Simulation summary

V4CrIr in Cmmm; DFT-r2SCAN; D(EF) with spin-orbit interaction: 0.51 per eV per atom; atomization energy per atom with SOC: 5.07 eV atom⁻¹
MgIr3B4 in Cmcm; DFT-r2SCAN; D(EF) with spin-orbit interaction: 0.17 per eV per atom; atomization energy per atom with SOC: 6.02 eV atom⁻¹